Task: estimate the r2SCAN result for BeMg4S5 (I-4m2).
Answer: density 2.121 g/cm³, mean distance to the nearest neighbour 2.366 Å, lattice constant a 3.852 Å, lattice constant c 28.12 Å and mean distance from the Mg site to its 4 nearest neighbours 2.432 Å

Q: What does vdW-DF2 give for K2CaHfS4 (P2/m)?
A: The volume is 26.0 Å³ per atom.

Task: estimate the r2SCAN+D3(BJ) result for Ba2Sb2Se5 (P21/c).
Answer: mean electron mass 0.51 electron masses

Q: What does r2SCAN give for Ba2Nb2O7 (C2/m) (P = 12 GPa)?
A: The computed band gap is 3.29 eV.

Task: estimate the HSE06 result for AuCuCoSn (P3m1).
Answer: elastic constant C13 71.08 GPa, elastic constant C33 160.1 GPa, elastic constant C44 34.49 GPa, Poisson's ratio (Hill average) 0.400, longitudinal speed of sound in a polycrystal 3.479 km/s and transverse speed of sound in a polycrystal 1.421 km/s

Q: What does PBEsol give for MoCo2 (Cmcm)?
A: The lowest optical phonon at the zone centre (negative if imaginary) is 127.3 cm⁻¹.

Q: What does r2SCAN give for Ba2Al3NiGe4 (C222) (remark: doubtful: it relaxed to a cell whose proportions differ from the given one's by over 8%)?
A: The longitudinal speed of sound in a polycrystal is 4.005 km/s, the transverse speed of sound in a polycrystal is 2.079 km/s and the elastic Debye temperature is 244.9 K.

Q: What does r2SCAN+rVV10 give for Cs2SrMnBr6 (P-3m1) (remark: doubtful)?
A: The hole mass (harmonic mean over directions) is 1.929 m_e.

Task: estimate the PBEsol result for InGa5NP4As (R3).
Answer: energy of formation -0.29 eV per atom

Task: estimate the PBEsol result for Gd2AsO2 (I4/mmm).
Answer: lowest optical phonon at the zone centre (negative if imaginary) 73.16 cm⁻¹

Task: estimate the PBEsol result for SrPdAu4 (P-6m2).
Answer: resistivity times mean free path, ρλ (in the basal plane) 19.98 10⁻¹⁶ Ω m², resistivity times mean free path, ρλ (along c) 16.34 10⁻¹⁶ Ω m², Poisson's ratio (Hill average) 0.334, longitudinal speed of sound in a polycrystal 3.637 km/s, transverse speed of sound in a polycrystal 1.817 km/s and elastic Debye temperature 223.1 K

Q: What does HSE06 give for Al2SSe2 (Cc) (on the lattice of Ga2SSe2)?
A: The computed smallest direct gap is 3.681 eV.